DFT results

Formula, Symmetry, Case, Functional, Remark, Result, observed
BaAl₂Te₄, P4/nbm, "antisite Al on the Te sublattice, Δμ at the growth limit of lowest defect ΔHf", r2SCAN+rVV10 with HSE06 band edges, further charges may be stable, E_form at the VBM (q = +3) 0.71 eV; E_form at the VBM (q = +2) 1.33 eV, -
BaSrCu₂O₄, Amm2, -, r2SCAN shifted to the HSE06 gap, -, Abbe's number 9.0, -
EuRh₂Ge₂, I4/mmm, -, r2SCAN+U, -, Curie point temperature 6.7 K; mean-field transition temperature TMF 9.0 K; Curie–Weiss temperature 9.0 K; total magnon bandwidth W_mag 1.5 meV, Curie-Weiss temperature 13 K
Bi₄GeTe₆S, P-3m1, -, HSE06 + spin-orbit coupling, -, undoped Seebeck coefficient at 300 K -44 uV/K; undoped Seebeck coefficient at 900 K -39 uV/K, -
Li₅TaO₅, C2/m, "antisite Ta on the Li sublattice, Wyckoff position 4i (0.29, 0, 0.15)", r2SCAN with HSE06 band edges, further charges may be stable, ε(2+/0) − Ev 4.27 eV; Ec − ε(2+/0) 1.10 eV, -
low-temperature monoclinic barium bismuthate, P2₁/c, -, HSE06 + spin-orbit coupling, -, undoped Seebeck coefficient along the best-conducting direction at 300 K -402 uV/K; intrinsic S at T = 300 K along the principal axis with the second-largest σ -2 uV/K; intrinsic S at T = 600 K along the principal axis with the second-largest σ -10 uV/K, -
CdZn4Te4S, Imm2, -, r2SCAN+rVV10, -, Cd root mean square displacement (1D RMSD) at 0 K 0.046 angstrom; Zn root mean square displacement (1D RMSD) at 0 K 0.050 angstrom; Te root mean square displacement (1D RMSD) at 0 K 0.040 angstrom; S root mean square displacement (1D RMSD) at 0 K 0.052 angstrom, -
Rb₃Ag₂CuCl₈, C2/m, -, DFT-HSE06, -, theoretical band gap 1.1 eV, -
Ag6AuZn5, Immm, -, DFT-r2SCAN, -, Au-site Vzz -2.56 ×10²¹ V/m²; EFG asymmetry parameter η at the Au site 0.85; Au NQCC (absolute value) 33.9 MHz; highest-frequency Au NQR line 18.9 MHz, -
Ti₂CrGa, P4/mmm, -, r2SCAN + spin-orbit coupling, -, MAE/V 0.0090 MJ/m³; magnetocrystalline anisotropy energy 0.0033 meV per magnetic atom, -
RbOs2O6, Fd-3m, -, DFT-r2SCAN, -, Os-site Vzz -8.52 ×10²¹ V/m²; EFG asymmetry parameter η at the Os site 0.27, -
MnTi2Te4, C2/m, -, r2SCAN + spin-orbit coupling, -, MAE/V 0.47 MJ/m³; magnetocrystalline anisotropy energy 0.18 meV per magnetic atom, -
CdSi(As₀.₆₂₅P₀.₃₇₅)₂, I-42d, random alloy, DFT-HSE06, -, theoretical bowing parameter b of the energy gap 0.27 eV, -
CaY₂Mg₂, Cmcm, -, DFT-r2SCAN, -, Ca-site Vzz 1.56 ×10²¹ V/m²; EFG asymmetry parameter η at the Ca site 0.16; Ca NQCC (absolute value) 1.54 MHz; highest-frequency Ca NQR line 0.329 MHz, -
Sr₃Cu₂Fe₂O₅S₂, I4/mmm, -, r2SCAN + spin-orbit coupling, -, orbital magnetic moment of iron with spins along c 0.017 Bohr magnetons; Fe orbital magnetic moment (spin quantization axis along [110]) 0.018 Bohr magnetons, -
Al₁₁O₁₅N, P1, substitutional C impurity at the N site, r2SCAN with HSE06 band edges, -, ε(3+/2+) − Ev 0.14 eV, -